Calculated properties

[r2SCAN molecular dynamics] β-phase Si3N4(0001), clean and reconstructed, one impact of a neutral 15 eV Ar atom, along the normal, targeting a point 0.1 Å from the highest Si, on a line 0.10 Å from Si 0.6 Å below the top and 1.66 Å from N at the top, slab at 0 K, depths under the host's highest atom (negative = above) (remark: one trajectory, not a mean): kinetic energy of the projectile at t = 68 fs = 2.12 eV, kinetic energy of the projectile at t = 87.8 fs = 2.29 eV, kinetic energy of the projectile at t = 106.7 fs = 2.32 eV, kinetic energy of the projectile at t = 125.1 fs = 2.31 eV
[HSE06 ΔSCF on r2SCAN geometries] amorphous In-Ga oxide (In:Ga = 1:5), O atom (neighbours Ga at 1.90 Å (which has 5 O), Ga at 1.91 Å (4 O), Ga at 1.92 Å (3 O); 2.62 Å from the defect) at an O vacancy holding one H (charge +1; as H on metal; the missing O was bonded to 1 In and 2 Ga; nearest metals Ga at 1.8 Å, In at 2.3 Å, Ga at 3.0 Å, Ga at 3.6 Å and Ga at 3.7 Å) (remark: not checked against measurements; a learned potential made the glass; includes a lasting rearrangement of the glass; without the cell's charged background, about 0.2 eV higher per unit of positive charge): XPS chemical shift ΔEb of the O 1s level relative to its mean in the defect-free film = 0.22 eV